First-principles data

We ran PBE0-D3(BJ) on the gas-phase reaction Al(CH2CHCH2)I2 → Al(CH2CHCH)I + HI and found that its magnitude of the imaginary frequency at the transition state is 169 cm⁻¹, its C–H distance in the transition state, breaking bond is 2.018 angstrom, its Al–I distance in the transition state, breaking bond is 3.06 angstrom and its I-H separation at the saddle point for the nascent bond is 1.673 angstrom.